DFT results

Q: What does phonons alone in r2SCAN, at 300 K give for Heusler LuPd$_{2}$In?
A: The 300 K mean free path of conduction electrons is 7.3 nm.

Task: estimate the phonons alone in PBEsol, at 300 K result for tetragonal KAlSi (P4/nmm).
Answer: 300 K mean free path of conduction electrons 8.6 nm

Task: estimate the phonons alone in PBEsol, at 300 K result for Zr2TiIn (P4/mmm).
Answer: 300 K mean free path of conduction electrons 3.7 nm

Q: What does phonons alone in PBEsol, at 300 K give for breithauptite (NiSb) (P63/mmc)?
A: The 300 K mean free path of conduction electrons is 12.2 nm.

Task: estimate the phonons alone in PBEsol, at 300 K result for cubic NiAlSi (F-43m).
Answer: 300 K mean free path of conduction electrons 14.4 nm

Q: What does phonons alone in PBEsol, at 300 K give for Au5Cd (P-62m)?
A: The 300 K mean free path of conduction electrons is 22.0 nm.

Task: estimate the phonons alone in r2SCAN, at 300 K result for cubic La$_{3}$SnO (Pm-3m).
Answer: 300 K mean free path of conduction electrons 2.7 nm

Task: estimate the phonons alone in PBEsol, at 300 K result for tetragonal NiPtGe (P4/nmm).
Answer: 300 K mean free path of conduction electrons 25.0 nm

Task: estimate the phonons alone in PBEsol, at 300 K result for hexagonal YCuPb (P6$_{3}$mc).
Answer: 300 K mean free path of conduction electrons 27.5 nm

Q: What does phonons alone in r2SCAN, at 300 K give for orthorhombic La$_{2}$Ni$_{2}$I (Ama2)?
A: The 300 K mean free path of conduction electrons is 2.7 nm.

Q: What does phonons alone in PBEsol, at 300 K give for orthorhombic TaMo (Cmmm)?
A: The 300 K mean free path of conduction electrons is 12.8 nm.

Task: estimate the phonons alone in r2SCAN, at 300 K result for cubic PaGe (Fm-3m).
Answer: 300 K mean free path of conduction electrons 7.1 nm

Q: What does phonons alone in r2SCAN, at 300 K give for cubic NbTc (Pm-3m)?
A: The 300 K mean free path of conduction electrons is 36.0 nm.

Q: What does phonons alone in PBEsol, at 300 K give for tetragonal Ta$_{2}$Se (P4/nmm)?
A: The 300 K mean free path of conduction electrons is 3.7 nm.

Q: What does phonons alone in PBEsol, at 300 K give for Cu5Al (P-62m)?
A: The 300 K mean free path of conduction electrons is 24.1 nm.

Q: What does phonons alone in PBEsol, at 300 K give for orthorhombic Ca$_{2}$MgPt$_{2}$ (Immm)?
A: The 300 K mean free path of conduction electrons is 17.4 nm.

Task: estimate the phonons alone in PBEsol, at 300 K result for hexagonal CsYHg$_{4}$ (P6/mmm).
Answer: 300 K mean free path of conduction electrons 4.0 nm

Task: estimate the phonons alone in PBEsol, at 300 K result for orthorhombic YAlGe (Cmcm).
Answer: 300 K mean free path of conduction electrons 12.4 nm

Task: estimate the phonons alone in PBEsol, at 300 K result for rhombohedral Pd$_{3}$Hg$_{2}$S$_{2}$ (R-3m).
Answer: 300 K mean free path of conduction electrons 8.3 nm

Task: estimate the phonons alone in PBEsol, at 300 K result for ullmannite-type PdSbS.
Answer: 300 K mean free path of conduction electrons 9.0 nm

Task: estimate the phonons alone in PBEsol, at 300 K result for tetragonal Hf$_{2}$P$_{3}$Se (P4mm).
Answer: 300 K mean free path of conduction electrons 6.5 nm

Task: estimate the phonons alone in PBEsol, at 300 K result for hexagonal LiTc$_{3}$Pd$_{2}$ (P-6m2).
Answer: 300 K mean free path of conduction electrons 3.8 nm

Task: estimate the phonons alone in r2SCAN, at 300 K result for Heusler LuPd$_{2}$Pb.
Answer: 300 K mean free path of conduction electrons 3.8 nm

Q: What does phonons alone in PBEsol, at 300 K give for tetragonal LiLaBi$_{2}$ (P4/nmm)?
A: The 300 K mean free path of conduction electrons is 8.7 nm.